First-principles data

With r2SCAN+rVV10, we obtain for Ge incorporated on the S sublattice (GeS) in 3R-moly disulfide (R3m) (substitutional site 3a, coordination number 3 with Mo ligands, mean bond length at the site 2.40 Å) (remark: the spin is unsure) a number of singly occupied orbitals in the -1 charge state of 1, a number of singly occupied orbitals in the -2 charge state of 0.0 and a local magnetic moment on the Ge atom in charge state -1, within its PAW sphere of 0.27 μ_B. With r2SCAN+rVV10, we obtain for Zr incorporated on the Ga sublattice (ZrGa) in zinc-blende gallium(III) antimonide (remark: the spin is unsure) a number of singly occupied orbitals in the +1 charge state of 0.0, a number of singly occupied orbitals in the 0 charge state of 1 and a local magnetic moment on the Zr atom in charge state 0, within its PAW sphere of 0.45 μ_B. With DFT-r2SCAN, we obtain for Hf incorporated on the Al sublattice (HfAl) in ScAl7N8 (Cm) (ordered alloy, Wyckoff position 2a, coordinated by 4 N at an average distance of 1.91 Å) a number of singly occupied orbitals in the +1 charge state of 0.0 and a number of singly occupied orbitals in the 0 charge state of 1. Calculations on Cr incorporated on the Ga sublattice (CrGa) in GaAl7N8 (Cm) (alloy with an ordered atomic arrangement) with DFT-r2SCAN yield a number of singly occupied orbitals in the +3 charge state of 0.0, a number of singly occupied orbitals in the +2 charge state of 1, a number of singly occupied orbitals in the +1 charge state of 2, a number of singly occupied orbitals in the 0 charge state of 3, a number of singly occupied orbitals in the -1 charge state of 4 and a number of singly occupied orbitals in the -2 charge state of 5. With DFT-r2SCAN, we obtain for the F interstitial (F(i)) in B4 zinc monoxide (remark: a lower state may be missing) a number of singly occupied orbitals in the 0 charge state of 1 and a number of singly occupied orbitals in the -1 charge state of 0.0. With DFT-r2SCAN, we obtain for Sb incorporated on the Al sublattice (SbAl) in Al7BN8 (Cm) (ordered compound, not a random alloy, Wyckoff site 4b, 4 × N at d_avg = 1.90 Å) a number of singly occupied orbitals in the +2 charge state of 0.0, a number of singly occupied orbitals in the +1 charge state of 1, a number of singly occupied orbitals in the 0 charge state of 0.0, a number of singly occupied orbitals in the -2 charge state of 0.0, a number of singly occupied orbitals in the -3 charge state of 1 and a local magnetic moment on the Sb atom in charge state +1, within its PAW sphere of 0.14 μ_B. Calculations on the N interstitial (N(i)) in hafnium zirconate (HfZrO4) (P21) (alloy with an ordered atomic arrangement) with DFT-r2SCAN (remark: the spin is unsure; a lower state may be missing) yield a number of singly occupied orbitals in the +3 charge state of 0.0, a number of singly occupied orbitals in the +1 charge state of 0.0, a number of singly occupied orbitals in the 0 charge state of 1, a number of singly occupied orbitals in the -1 charge state of 0.0, a number of singly occupied orbitals in the -3 charge state of 0.0 and a local magnetic moment on the N atom in charge state 0, within its PAW sphere of 0.49 μ_B. With DFT-r2SCAN, we obtain for Na incorporated on the Y sublattice (NaY) in cubic yttrium sesquioxide (Ia-3) (substitutional site 8a, coordination number 6 with O ligands, mean bond length at the site 2.28 Å) a number of singly occupied orbitals in the +1 charge state of 1, a number of singly occupied orbitals in the 0 charge state of 0.0, a number of singly occupied orbitals in the -1 charge state of 1 and a number of singly occupied orbitals in the -2 charge state of 0.0. With DFT-r2SCAN, we obtain for Ni incorporated on the Ge sublattice (NiGe) in GeSi3 (P-4m2) (alloy with an ordered atomic arrangement) a number of singly occupied orbitals in the -1 charge state of 1 and a local magnetic moment on the Ni atom in charge state -1, within its PAW sphere of 0.29 μ_B. Calculations on Ru on Mo's site in 2H-MoSe2 (P63/mmc) with r2SCAN+rVV10 (remark: the spin is unsure) yield a number of singly occupied orbitals in the +2 charge state of 0.0, a number of singly occupied orbitals in the +1 charge state of 1, a number of singly occupied orbitals in the 0 charge state of 0.0, a number of singly occupied orbitals in the -1 charge state of 1, a local magnetic moment on the Ru atom in charge state +1, within its PAW sphere of 0.30 μ_B and a local magnetic moment on the Ru atom in charge state -1, within its PAW sphere of 0.28 μ_B. Calculations on S incorporated on the Te sublattice (STe) in α-diarsenic tritelluride (C2/m) (4i site, CN = 3 (As), mean d = 2.82 Å) with r2SCAN+rVV10 yield a number of singly occupied orbitals in the 0 charge state of 0.0 and a number of singly occupied orbitals in the -2 charge state of 0.0. With DFT-r2SCAN, we obtain for N incorporated on the O sublattice (NO) in anatase titanium(IV) oxide (I41/amd) a number of singly occupied orbitals in the +5 charge state of 0.0, a number of singly occupied orbitals in the +4 charge state of 1, a number of singly occupied orbitals in the -1 charge state of 0.0 and a local magnetic moment on the N atom in charge state +4, within its PAW sphere of 0.43 μ_B. Calculations on the Ru interstitial (Ru(i)) in cubic indium monophosphide (F-43m) with r2SCAN+rVV10 (remark: the spin is unsure; a lower state may be missing) yield a number of singly occupied orbitals in the 0 charge state of 2 and a local magnetic moment on the Ru atom in charge state 0, within its PAW sphere of 1.34 μ_B. With DFT-r2SCAN, we obtain for S incorporated on the F sublattice (SF) in α-aluminium trifluoride a number of singly occupied orbitals in the +5 charge state of 0.0, a number of singly occupied orbitals in the +4 charge state of 1, a number of singly occupied orbitals in the +3 charge state of 0.0, a number of singly occupied orbitals in the +2 charge state of 1, a number of singly occupied orbitals in the +1 charge state of 0.0 and a number of singly occupied orbitals in the 0 charge state of 1. With r2SCAN+rVV10, we obtain for the Al interstitial (Al(i)) in 2H-tungsten(IV) selenide (remark: the spin is unsure; a lower state may be missing) a number of singly occupied orbitals in the +2 charge state of 1, a number of singly occupied orbitals in the +1 charge state of 0.0 and a local magnetic moment on the Al atom in charge state +2, within its PAW sphere of 0.12 μ_B. With DFT-r2SCAN, we obtain for Be incorporated on the In sublattice (BeIn) in c-diindium trioxide (Wyckoff 24d, CN = 6 (O), d_avg = 2.19 Å) a number of singly occupied orbitals in the +3 charge state of 0.0, a number of singly occupied orbitals in the +2 charge state of 1, a number of singly occupied orbitals in the +1 charge state of 0.0, a number of singly occupied orbitals in the -1 charge state of 0.0 and a local magnetic moment on the Be atom in charge state +2, within its PAW sphere of -0.01 μ_B.